{"compound": "B27 TiSi", "system": "(100) slab, slab thickness = 9.7 Å", "method": "MACE-MPA-0 (machine-learned potential)", "surface energy [J/m²]": 2.29}
{"compound": "TaNbCN", "space_group": "P-6", "system": "P substituting for C, 11.1% P", "method": "DFT (r2SCAN)", "density of states within about 0.4 eV of the Fermi level [states/eV per atom]": 0.253}
{"compound": "Al2NiCo", "space_group": "P4/mmm", "method": "DFT (PBE)", "density of states within about 0.2 eV of the Fermi level [states/eV per atom]": 0.565, "mean Fermi velocity [10⁵ m/s]": 3.560}
{"compound": "Tl", "space_group": "P63/mmc", "system": "(11-20) surface, 5.2 Å film", "method": "DFT (PBE)", "remark": "doubtful: it includes the strain energy of another functional's geometry", "surface energy [J/m²]": 0.26, "experiment": "Tl (phase not stated): mean surface energy 0.562 J/m² (545 K, in vacuum or argon)"}
{"compound": "Al3Ga2As2Sb3", "space_group": "Cm", "system": "(010) slab, slab thickness = 6.4 Å", "method": "PW91", "remark": "doubtful: it includes the strain energy of another functional's geometry", "surface energy [J/m²]": 0.61}
{"compound": "Ag3Mg", "space_group": "Imm2", "method": "DFT (PBE)", "mean distance from Ag to its 12 nearest neighbours [Å]": 2.952}
{"compound": "SnZnBr6", "space_group": "R3", "system": "nanosheet, 1-layer", "method": "HSE06@PBE", "calculated smallest direct gap [eV]": 3.111}
{"compound": "C", "system": "substitutional N in a sheet, substitution level 1/54", "method": "PET-OMAD-S+D3(BJ) (machine-learned potential)", "substitution energy [eV]": 0.08}